Computed values

reaction RuCp2* + O* → Ru(Cp)* + cyclo[CH(O)CHCHCHCH]* on Ru(10-15) by r²SCAN+rVV10//rev-vdW-DF2 (remark: the same calculation in rev-vdW-DF2 missed its lab check; only an estimate, as no saddle converged) → activation energy relative to the separately adsorbed reactants 2.15 eV
gaseous TeI2, name: tellurium diiodide by ωB97M-V//ωB97X-D3(BJ) (remark: not checked against measurements; probably a little low, as the bonds to iodine come out too short) → E(neutral) − E(anion) with both at the neutral equilibrium geometry 1.29 eV, anion VDE 3.52 eV
Mg at the (310)[001] Σ5 STGB of bcc Mo, substitutional solute on the Mo site, 6.37 atoms nm⁻² by PBEsol + Landauer transport (remark: the same calculation in r2SCAN missed its lab check on pure metals' clean boundaries; the solute changed the boundary's structure; may not be converged) → change in specific resistance relative to the clean grain boundary 0.816 fΩ m², specific resistance 1.45 fΩ m², average reflection probability R 64.8 %, ballistic Landauer conductance per unit area 0.4457 ×10¹⁵ S/m²
aqueous Ti(OH)3-OTi(OH)3 + HBr reaction (Ti–O cleavage, TiO2 cluster model), pathway with the new ligand coordinating to the metal first, 3 additional explicit waters, preformed etchant complex at 1 mol/L by ωB97M-V/SMD//B3LYP-D4 (remark: this method missed its lab check; includes the metal's uptake of water; the metal may hold too few waters; forms with a further bridge, which can be much lower, were left out) → electronic energy of the entrance-channel complex relative to the separated-reactant asymptote -98.5 kJ/mol, electronic energy of the first transition structure (Ti–Br formation accompanied by H transfer) measured from the reactants at infinite separation -26.4 kJ/mol, electronic energy, with respect to the isolated reactants, of the intermediate with the bond unbroken and a new group other than H2O bound to the metal centre -70.3 kJ/mol, ΔE_elec of the Ti–O bond-breaking transition state TS2 vs. separated reactants -54.2 kJ/mol, electronic energy of the product complex relative to the isolated reactants -57.0 kJ/mol